1. 2H-WSe2 (space group P63/mmc), Ti on W's site: DD-RSH-CAM (remark: a lower state may be missing; this method missed its lab check) most positive stable charge state 0.00 e